Calculated properties

Q: What does DFT (r2SCAN) give for Ti at the Σ9 symmetric tilt GB in fcc Rh with boundary plane (114) and tilt axis [1-10] (substituted for Rh, areal solute concentration 0.82 atoms/nm²)?
A: The nearest-neighbor Ti-Rh distance (shortest) is 2.61 Å, the Bader-analysis charge state of the titanium solute (negative = electrons gained) is 1.57 e and the dilation normal to the GB plane relative to the clean GB is 0.01 Å.